With DFT-r2SCAN, we obtain for Al20 Ga1 V2 in Fd-3m, No. 227 a formation energy of -0.1 eV per atom.
Calculations on Mn4 Ni1 Te2 in I4/mcm, No. 140 with DFT-r2SCAN yield a volume of 19 Å³ per atom.